First-principles data

| crystal | system | theory | remark | result |
|---|---|---|---|---|
| lithium and titanium co-doped AlN, rocksalt phase, at 8.33% and 16.7% of the cation sites, respectively | fully relaxed, single Al36Ti8Li4N48 SQS | r²SCAN | the same calculation in r2SCAN+rVV10 missed its lab check | energy above the wurtzite phase 155.6 meV per formula unit |
| an N dangling bond (backed by two Si) near the interface of Si3N4 on Si(001) | 3.3 Å into the amorphous Si3N4 from interface 2 | HISS | one site in one model; one charge is only metastable; the same calculation in HSE06 missed its lab check | +1/0 CTL with respect to the VBM of Si -0.64 eV; 0/-1 CTL with respect to the VBM of Si -0.10 eV |
| Si | S_{Si}-C_{Si} pair, μ_tot(q = +1) = 1 μB, μ_tot(q = 0) = 0 μB | DD-r²SCAN | such values missed their lab check | full width at half maximum of the emission band at 0 K for electron capture at charge +1 0.15 eV; full width at half maximum of the emission band at 0 K for hole capture at charge 0 0.15 eV |
| initially bare Cu(111), then modified (added H: 6.1 per nm²) | recoil ejection of CuH from the surface, kick along the outward normal to the group CuH as a whole with ligands that it shared with its neighbours, which has 9 Cu-Cu, 1 Cu-H and 2 H-Cu bonds to the surface and whose Cu lies 0.94 Å below the highest atom, 0.66 nm² cell at 0 K, one trajectory after a recoil of 5.365 eV, the departing fragment being the kicked atoms with any ligands that hung on them, less any that have broken away | r²SCAN molecular dynamics | - | KE_⊥ of the departing fragment at 134.82 fs 0.51 eV; KE_⊥ of the departing fragment at 178.82 fs 0.32 eV |
| non-crystalline Ga-Zn oxide of metal composition Ga:Zn = 5:1 | metal atom (of those within 4 Å) whose 1s level changes most at interstitial H (charge +1) | HSE06 on r²SCAN geometries | such values missed their lab check; a learned potential made the glass; some sites include a lasting rearrangement of the glass | average magnitude of C_Q(⁶⁷Zn) over 11 such Zn sites 27.1 MHz; minimum magnitude of the ⁶⁷Zn quadrupolar coupling constant C_Q over 11 sites where that atom is Zn 12.0 MHz; max abs(C_Q) of ⁶⁷Zn over 11 sites where the atom is Zn 46.2 MHz; standard deviation (1σ) of the magnitude of the ⁶⁷Zn quadrupolar coupling constant C_Q over 11 Zn sites 12.7 MHz; size of the quadrupole coupling C_Q of ⁶⁷Zn, mean over the 3 sites where it's bonded to 3 O 42.7 MHz; size of the quadrupole coupling C_Q of ⁶⁷Zn, mean over the 5 sites where it's bonded to 4 O 25.9 MHz |
| the third transition state in the aqueous cleavage of the Si-N bond of Si(OSiH3)3-NHSiH3 (a cluster model of silicon oxynitride) by H2PO4⁻ | 3 further explicit waters, etchant at 1 mol/L, associative path; at this point: Si-N breaks | B3LYP-D4/C-PCM | - | r(Si–N_leaving) 2.444 Å; unsigned wavenumber of the imaginary mode 126 cm⁻¹ |
| non-crystalline In-Zn oxide of metal composition In:Zn = 2:1 | Zn atom (bonded to 4 O; to 5 O without the defect; 2.46 Å from the defect) at interstitial H (charge -1; as H on metal; nearest metals In at 1.8 Å, Zn at 2.2 Å, Zn at 2.5 Å, In at 2.7 Å and In at 3.0 Å) | r²SCAN | not checked against measurements; a learned potential made the glass; usually not the lowest form at this charge; includes a lasting rearrangement of the glass; without the cell's charged background, about 0.2 eV higher per unit of positive charge; with the core hole its sign may differ | initial-state ΔBE(Zn 1s) vs. the Zn mean in the defect-free film 0.45 eV; initial-state contribution to the Zn 1s binding energy shift, referenced to the same atom with no defect present 0.47 eV |
| ZB GaN containing 25% beryllium and 25% tin (cation basis) | fully relaxed, single Ga24Be12Sn12N48 SQS | r²SCAN+rVV10 | not checked against measurements | energy above the wurtzite phase 14.6 meV per formula unit |